Simulation summary

Formula & System & Method & Remark & log10(k$_{f}$/s⁻¹) at 200 °C, per site at unit coverages & log10(k$_{f}$/s⁻¹) at 300 °C, per site at unit coverages & log10(k$_{f}$/s⁻¹) at 400 °C, per site at unit coverages & log10 of the reverse rate constant in s⁻¹ at 300 °C, per site at unit coverages \\
\hline
HCOOH* + Cl* -> HCOO* + HCl* on Mo (110) & - & harmonic transition-state theory on rev-vdW-DF2 & this method missed its lab check on barriers & -0.3 & 2.1 & 3.8 & 11.4 \\
reaction Ru(PhEt)(chd)* + O* → Ru(cyclo[C(CH2CH2)CHCHCHCHCH])(chd)* + OH* on Ru(10-15) & PhEt: ethylbenzene, chd: 1,3-cyclohexadiene & harmonic transition-state theory on optB88-vdW//rev-vdW-DF2 & the same calculation in rev-vdW-DF2 missed its lab check on barriers; a bond is so stretched that an adsorbate may be little more than its pieces; the barrier may be far too high, as the path may not begin at the reactant's lowest pose & -7.2 & -3.9 & -1.5 & -0.3 \\